Calculated properties

Task: estimate the PBE+D3(BJ) result for a two-dimensional crystal of GeS8Sn3 (space group P2/m) (2 monolayers).
Answer: cleavage energy E_cl 0.3 J m⁻²

Q: What does rev-vdW-DF2 give for a two-dimensional crystal of hexagonal graphite (C) (3 monolayers)?
A: The cleavage energy E_cl is 0.4 J m⁻².

Task: estimate the PBE+D3(BJ) result for a two-dimensional crystal of BiSbTe3 (space group R3m) (thickness 1 layer).
Answer: cleavage energy E_cl 0.5 J m⁻²

Q: What does PBE+D3(BJ) give for a sheet of BaSnF4 (space group P4/nmm) (2 layers)?
A: The cleavage energy E_cl is 0.3 J m⁻².

Q: What does LDA give for a sheet of Sb2SSeTe (space group R3m) (3 layers)?
A: The cleavage energy E_cl is 0.3 J m⁻².

Task: estimate the rVV10 result for a two-dimensional crystal of MgSiTe3 (space group R3m) (thickness 1 layer).
Answer: cleavage energy E_cl 0.4 J m⁻²

Q: What does vdW-DF-C09 give for a two-dimensional crystal of alpha-OSn (2 monolayers)?
A: The cleavage energy E_cl is 0.6 J m⁻².

Task: estimate the PBE+D3(BJ) result for a two-dimensional crystal of Pt4S3Se4Te (space group Pm) (2 monolayers).
Answer: cleavage energy E_cl 0.7 J m⁻²